Simulation summary

A nanosheet of Hf2 Se8 Sn1 Zr1 (under an in-plane biaxial strain of -1%) was studied in PBEsol, where its work function equals 5.6 eV. Within revPBE, hexagonal As1 Be1 Li1 (space group P6_3/mmc, hexagonal) is found to have a ΔHf of -0.4 eV per atom. tetragonal Pd1 Sn4 Y2 Zn1 (space group P4/mmm, tetragonal) was studied in PET-OMat-S (machine-learned potential), where its incompressibility equals 65 GPa. α-SnCN2H5I3 (space group Amm2, orthorhombic) (+3% [010] uniaxial strain) was studied in PBEsol, where its calculated direct gap Eg,dir equals 0.722 eV. Within r²SCAN, tetragonal Fe1 Nb1 O6 Sr2 (space group P4/mmm, tetragonal) (remark: not the ground state) is found to have a net spin moment of 0.5 μ_B/atom. NbPtS2Se2 (space group P3m1) was studied in r2SCAN+rVV10, where its atomic volume equals 21 Å³/atom. Within PBE, InGa2PAs2 (space group P3m1) (-2.4% uniaxial strain along [1-100]) is found to have a ⟨ε⊥⟩ of 0.594 %. Within r²SCAN, PtPdNi2Ge4 (space group Pm) (+2% biaxial strain in the (001) plane) is found to have a strain energy of 7.726 meV per atom and a half-trace of the in-plane stress tensor (compression negative) of 4.043 GPa. tetragonal Cd1 Ge4 S5 (space group I4/mmm, tetragonal) was studied in PBEsol, where its ΔHf equals -0.3 eV per atom. rock-salt TaC (space group Fm-3m, cubic) (-1.5% [001] uniaxial strain) was studied in LDA, where its calculated band gap Eg equals 0.0 eV. rhombohedral S2 Se5 Zn7 (space group R3m, rhombohedral) was studied in PBE, where its average electron effective mass equals 0.11 m_e. tetragonal Al2 Hf1 O6 Sn1 (space group P4/mmm, tetragonal) was studied in MACE-MPA-0+D3(BJ) (machine-learned potential), where its lowest optical-branch frequency at the BZ center (negative for an imaginary mode) equals -172.9 cm^-1.